First-principles data

Formula; System; Method; Remark; Result
reaction Ti(CH3CH(CH3)O)* → Ti(CH3C(CH3)O)* + H* on Si/Ti-terminated Ti5Si3(0001); -; optB88-vdW//rev-vdW-DF2; "this method puts whole depositions too far uphill; the program warned about an electronic state"; reaction energy relative to isolated adsorbed species, without coadsorbate interactions -0.94 eV
non-crystalline In-Ga oxide of metal composition In:Ga = 2:1; "11 O atoms (those within 4 Å of the defect) at interstitial H (charge -1; as H on metal; nearest metals Ga at 1.5 Å, In at 2.5 Å, Ga at 2.6 Å, Ga at 3.1 Å and In at 3.4 Å)"; DFT (r2SCAN); "not checked against measurements; a learned potential made the glass; usually not the lowest form at this charge; includes a lasting rearrangement of the glass; without the cell's charged background, about 0.2 eV higher per unit of positive charge"; average initial-state O 1s core-level binding energy shift relative to the same atoms in the defect-free structure 0.07 eV
interstitial hydrogen in amorphous indium silicon oxide (In:Si = 14:1); average over samples; DD-PBE0 + transition-state theory with r²SCAN prefactors; "a learned potential made the glass; the activation energy is too high, to judge by measurements on In-Ga-Zn oxides"; Arrhenius activation energy of the defect diffusivity (q = +1, 100–400 °C) 1.21 eV
non-crystalline In–Ga–Zn oxide with [In]:[Ga]:[Zn] = 2:1:3; "O atom (bonded to 1 Ga and 3 Zn; 3.59 Å from the defect) at an O vacancy holding two H (charge +2; as one H on metal and a hydroxyl; the missing O was bonded to 3 In and 1 Zn; nearest metals In at 2.1 Å, In at 2.1 Å, Zn at 2.5 Å, In at 2.6 Å and Zn at 3.2 Å)"; DFT (r2SCAN); "not checked against measurements; a learned potential made the glass; without the cell's charged background, about 0.2 eV higher per unit of positive charge; with the core hole its sign may differ"; "initial-state chemical shift of the O 1s binding energy from its mean in the defect-free film 0.59 eV; O 1s binding energy shift in the initial-state approximation, relative to the same atom without the defect -0.01 eV"